Simulation summary

When Pb2HgCl4 (C2/m) is calculated with r2SCAN+rVV10, the calculated least direct gap with spin-orbit coupling is 1.72 eV. We ran r2SCAN on CaMg6Ga2 (No. 123) and found that its resistivity times mean free path along worst axis is 18.1 ×10⁻¹⁶ Ω m².